{"compound": "Sn4SeS7", "space_group": "#160", "method": "DFT (PBEsol)", "cell volume per atom [Å³/atom]": 23.6}
{"compound": "(100) NbTiO4 surface", "space_group": "#113", "system": "t_film = 9.5 Å", "method": "MACE-MPA-0 (machine-learned potential)", "surface energy per unit area [J m-2]": 0.60}
{"compound": "NiIrRuPdSi8", "space_group": "#10", "method": "LAK", "remark": "doubtful: it includes the strain energy of another functional's geometry", "ΔH_mix relative to Ru2IrNiSi8 (P2/m) and Pd2IrNiSi8 (P2/m) [meV per atom]": -17.55}
{"compound": "AlTi2Si3", "space_group": "#38", "method": "DFT (PBE)", "electronic DOS in a window of about ±0.2 eV centered on the Fermi energy [states/eV per atom]": 0.353}
{"compound": "(100) AgLi2Sb surface", "space_group": "#63", "system": "t_film = 4.0 Å", "method": "HSE06@PBE", "remark": "doubtful: the step to a band edge, which was taken from another method's bands, may not hold here", "theoretical E_gap [eV]": 0.59}
{"compound": "WNbCN", "space_group": "#156", "system": "Sn at the W position, 1 in every 9 substituted", "method": "PET-OMAD-S (machine-learned potential)", "substitution energy E_sub [eV]": 4.05}
{"compound": "(10-10) CdS surface", "space_group": "#186", "system": "t_film = 3.6 Å", "method": "DFT (PBE)", "electron affinity (EA) [eV]": 3.95, "measured": "CdS (wurtzite, P63mc): electron affinity 4.73 eV"}
{"compound": "(0001) hcp Cu surface", "system": "t_film = 4.1 Å", "method": "DFT (PBEsol)", "electronic DOS in a window of about ±0.2 eV centered on the Fermi energy [states/eV per atom]": 0.351}
{"compound": "BP", "space_group": "#119", "system": "Ge at the B position, +1.5% biaxial strain in the (001) plane, 1/16 doping", "method": "DFT (PBE)", "substitution energy E_sub [eV]": 2.76}
{"compound": "CdZnLi4Cl8", "space_group": "#216", "method": "SevenNet-l3i5 (machine-learned potential)", "bulk modulus [GPa]": 29}
{"compound": "RhLiO2", "space_group": "#141", "system": "Co at the Li position, 1 in every 8 substituted", "method": "DFT (PBE)", "total spin magnetic moment of the cell [Bohr magnetons]": 2, "largest single-site spin moment (m_max) [Bohr magnetons]": 1.975}
{"compound": "Sc3YB8", "space_group": "#191", "system": "C at the B position (site 1 of 2), 1 in every 16 substituted", "method": "DFT-LDA", "electronic DOS in a window of about ±0.4 eV centered on the Fermi energy [states/eV per atom]": 0.301}